DFT results

At the GAM level, Nb4Zr [C2/m] shows a N(E) within ~0.2 eV of EF of 1.590 states/eV per atom.

According to r²SCAN, 2H-CuYO2 [P6_3/mmc] has a V/N of 15.3 Å³/atom.